Calculated properties

EAM (force field) run on cubic TiAl3, uniaxially strained by -3% along [110] finished: lowest ω_opt(Γ) (< 0 if imaginary) = 221.5 cm⁻¹
HSE03 run on KVN2 (potassium vanadium nitride) (Fd-3m, #227) finished: lowest ω_opt(Γ) (< 0 if imaginary) = -141.8 cm⁻¹
GGA-PBEsol run on Li9NO3 (Pm-3m, #221) finished: lowest ω_opt(Γ) (< 0 if imaginary) = -161.7 cm⁻¹, average ε_∞ = 3.527, onset of the high-absorption region (α ≥ 10/μm) = 3.909 eV, R at 589 nm = 10.76 %, refractive index at 589 nm = 1.976, extinction coefficient κ (λ = 589 nm) = 0.000
rVV10 run on C7H3F2Bi (P21/m, #11) finished: lowest ω_opt(Γ) (< 0 if imaginary) = -30.28 cm⁻¹
MACE-MPA-0 (machine-learned potential) run on In6GaSb7 (R3) finished: lowest ω_opt(Γ) (< 0 if imaginary) = 48.32 cm⁻¹
PET-OMat-S (machine-learned potential) run on Lu6MnAs2 (P-62m) finished: lowest ω_opt(Γ) (< 0 if imaginary) = 62.81 cm⁻¹
r²SCAN run on intermetallic Ni7Au2 (P-62m, #189) finished: lowest ω_opt(Γ) (< 0 if imaginary) = 43.19 cm⁻¹
LDA run on Hg3SnS4 (mercury tin sulfide) (Pm-3m, #221) finished: lowest ω_opt(Γ) (< 0 if imaginary) = 27.59 cm⁻¹
PET-OMat-S (machine-learned potential) run on Ba2MnN3 (barium manganese nitride) (P-1, #2) finished: lowest ω_opt(Γ) (< 0 if imaginary) = 71.79 cm⁻¹
BEEF-vdW run on CsSnH (P21/m) finished: lowest ω_opt(Γ) (< 0 if imaginary) = 42.04 cm⁻¹
GGA-PBEsol run on intermetallic Fe2MnPdNi4 (P4/mmm, #123) finished: lowest ω_opt(Γ) (< 0 if imaginary) = 144.6 cm⁻¹
SevenNet-0 (machine-learned potential) run on intermetallic ReFe2Al (F-43m, #216) finished: lowest ω_opt(Γ) (< 0 if imaginary) = 129.4 cm⁻¹
SevenNet-l3i5 (machine-learned potential) run on LiLa2RuO6 (C2/m) finished: lowest ω_opt(Γ) (< 0 if imaginary) = 71.03 cm⁻¹
PET-OMat-S (machine-learned potential) run on MgCo2BiO6 (magnesium cobalt bismuth oxide) (R3, #146) finished: lowest ω_opt(Γ) (< 0 if imaginary) = 136.3 cm⁻¹
MACE-MPA-0 (machine-learned potential) run on intermetallic USn (R-3m, #166), uniaxially strained by +1.6% along [0001] finished: lowest ω_opt(Γ) (< 0 if imaginary) = 69.96 cm⁻¹
LDA run on intermetallic Li2MgCdBi2 (P-4m2, #115) finished: lowest ω_opt(Γ) (< 0 if imaginary) = 32.83 cm⁻¹
r²SCAN run on PtS (platinum sulfide) (P42/mmc, #131), under biaxial strain of +1.5% in the (001) plane finished: lowest ω_opt(Γ) (< 0 if imaginary) = 107.2 cm⁻¹
MACE-MPA-0 (machine-learned potential) run on ScNb2O6 (scandium niobium oxide) (P21, #4) finished: lowest ω_opt(Γ) (< 0 if imaginary) = 10.31 cm⁻¹
GGA-PBEsol run on LaNa3Se3 (lanthanum sodium selenide) (R-3, #148) finished: lowest ω_opt(Γ) (< 0 if imaginary) = 55.24 cm⁻¹, onset of the high-absorption region (α ≥ 10/μm) = 3.104 eV, R at 589 nm = 20.01 %, refractive index at 589 nm = 2.619, extinction coefficient κ (λ = 589 nm) = 0.000, refractive index at 193 nm = 1.532
SevenNet-l3i5 (machine-learned potential) run on intermetallic AgNi4Sn (F-43m, #216) finished: lowest ω_opt(Γ) (< 0 if imaginary) = 68.56 cm⁻¹
SevenNet-0 (machine-learned potential) run on La5As3 (P63/mcm) (remark: doubtful: it relaxed to a cell whose proportions differ from the given one's by over 8%) finished: lowest ω_opt(Γ) (< 0 if imaginary) = -27.88 cm⁻¹
PET-OMAD-S (machine-learned potential) run on GaScB2N4 (I-4m2, #119) (remark: doubtful: it relaxed to a cell whose proportions differ from the given one's by over 8%) finished: lowest ω_opt(Γ) (< 0 if imaginary) = -482.7 cm⁻¹
GGA-PBEsol run on Sc6AsN5 (P31m, #157) finished: lowest ω_opt(Γ) (< 0 if imaginary) = 133.7 cm⁻¹, average ε_∞ = 7.951, orientationally averaged refractive index in the long-wavelength limit = 2.820
SevenNet-0 (machine-learned potential) run on MnRh2Ni6 (C2/m) finished: lowest ω_opt(Γ) (< 0 if imaginary) = 116.2 cm⁻¹
r2SCAN+D3(BJ) run on CO2 (Pnma, #62), at a pressure of 4 GPa (remark: doubtful: two programs disagree under rVV10) finished: lowest ω_opt(Γ) (< 0 if imaginary) = 65.31 cm⁻¹
PET-MAD-S 1.6 (machine-learned potential) run on Mg3SeTe2 (I-4m2) finished: lowest ω_opt(Γ) (< 0 if imaginary) = 53.52 cm⁻¹
MACE-MPA-0 (machine-learned potential) run on Ca4TiRuO8 (calcium titanium ruthenium oxide) (Cmmm, #65) finished: lowest ω_opt(Γ) (< 0 if imaginary) = -146.4 cm⁻¹
Stillinger-Weber (force field) run on Cd6ZnS3Te4 (R3m, #160) finished: lowest ω_opt(Γ) (< 0 if imaginary) = 25.81 cm⁻¹
PET-OMAD-S (machine-learned potential) run on LaVS4 (I41/a) finished: lowest ω_opt(Γ) (< 0 if imaginary) = 53.74 cm⁻¹
r²SCAN run on intermetallic BaCe4Y4 (I4/mmm, #139) finished: lowest ω_opt(Γ) (< 0 if imaginary) = 55.69 cm⁻¹
MEAM (force field) run on intermetallic FeCoNi6 (Pmm2, #25) finished: lowest ω_opt(Γ) (< 0 if imaginary) = 148.6 cm⁻¹
GGA-PBEsol run on intermetallic AuCu4In (Cmmm, #65) finished: lowest ω_opt(Γ) (< 0 if imaginary) = -34.51 cm⁻¹